Calculated properties

AsIn, hydrogen-for-arsenic substitution (H_As), q = +2, H relaxed into a vacancy–H_i-like complex, phonon–electron scattering omitted, n_def = 1 × 10^20 cm^-3 | HSE06 (partly with r2SCAN force constants) + T-matrix and Boltzmann transport (remark: the same calculation in r2SCAN missed its lab check on dopants that give free carriers; the defect's scattering is probably a little low) | phonon thermal conductivity at 200 K 12.4 W m-1 K-1 | phonon thermal conductivity at 400 K 7.60 W m-1 K-1 | phonon thermal conductivity at 600 K 5.59 W m-1 K-1
zinc blende GeSi in F-43m, interstitial iron atom (Fe_i), ordered structure, neutral charge state, 2 unpaired electrons, defect concentration 1×10²⁰ cm⁻³ | PBEsol (partly with r2SCAN force constants) + T-matrix and Boltzmann transport (remark: the same calculation in r2SCAN missed its lab check; leaves out scattering by the defect's spin or reorientation; from a small supercell, whose images affect the defect strongly; the real, disordered material conducts heat much less well) | phonon thermal conductivity at 200 K 92.4 W m-1 K-1 | phonon thermal conductivity at 400 K 50.4 W m-1 K-1 | phonon thermal conductivity at 600 K 35.2 W m-1 K-1
AlN, oxygen-for-nitrogen substitution (O_N), q = -1, O relaxed off-site, no electron–phonon scattering, defect density 1e20 cm⁻³, isotropic average | r2SCAN + T-matrix and Boltzmann transport (remark: this method missed its lab check on dopants that give free carriers; the defect's scattering is probably a little low) | phonon thermal conductivity at 200 K 151 W m-1 K-1 | phonon thermal conductivity at 400 K 98.9 W m-1 K-1 | phonon thermal conductivity at 600 K 74.1 W m-1 K-1
BN in F-43m, interstitial Al, charge +3, no free-carrier scattering, 1e20 defects/cm³ | HSE06 (partly with r2SCAN force constants) + T-matrix and Boltzmann transport (remark: the same calculation in r2SCAN missed its lab check on dopants that give free carriers; the defect's scattering is probably a little low) | phonon thermal conductivity at 200 K 605 W m-1 K-1 | phonon thermal conductivity at 400 K 236 W m-1 K-1 | phonon thermal conductivity at 600 K 191 W m-1 K-1
cubic diamond (C), interstitial fluorine atom (F_i), defect charge +1, concentration 1e20 cm⁻³, carrier-phonon scattering not included | HSE06 (partly with r2SCAN force constants) + T-matrix and Boltzmann transport (remark: the same calculation in r2SCAN missed its lab check on dopants that give free carriers; from a small supercell, whose images affect the defect strongly; rough, as an atom is too loosely held to be harmonic) | phonon thermal conductivity at 200 K 2030 W m-1 K-1 | phonon thermal conductivity at 400 K 791 W m-1 K-1 | phonon thermal conductivity at 600 K 603 W m-1 K-1
wurtzite InN in P63mc, averaged over directions | HSE06 (partly with r2SCAN force constants) + Boltzmann transport (3- and 4-phonon and isotope scattering) (remark: only informally compared with measurements) | phonon thermal conductivity at 200 K 231 W m-1 K-1 | phonon thermal conductivity at 300 K 132 W m-1 K-1 | phonon thermal conductivity at 400 K 90.4 W m-1 K-1 | phonon thermal conductivity at 600 K 53.6 W m-1 K-1; vs expt.: thermal conductivity 1.2 W/(cm K)
tetragonal rutile O2Sn, molybdenum-for-tin substitution (Mo_Sn), charge state +2, free-carrier scattering neglected, defect concentration 1 × 10²⁰ cm⁻³, directionally averaged | PBEsol (partly with r2SCAN force constants) + T-matrix and Boltzmann transport (remark: the same calculation in r2SCAN missed its lab check on dopants that give free carriers; the defect's scattering is probably a little low; the change in the bonds probably reaches beyond the atoms calculated) | phonon thermal conductivity at 200 K 39.7 W m-1 K-1 | phonon thermal conductivity at 400 K 20.9 W m-1 K-1 | phonon thermal conductivity at 600 K 14.2 W m-1 K-1
4H-CSi, beryllium-for-silicon substitution (Be_Si), 4H structure, h site of the Si sublattice, defect charge -2, 1 × 10^20 defects per cm³, scattering by free carriers omitted, mean over directions | r2SCAN + T-matrix and Boltzmann transport (remark: this method missed its lab check on dopants that give free carriers; the defect's scattering is probably a little low; the change in the bonds probably reaches beyond the atoms calculated) | phonon thermal conductivity at 200 K 666 W m-1 K-1 | phonon thermal conductivity at 400 K 225 W m-1 K-1 | phonon thermal conductivity at 600 K 137 W m-1 K-1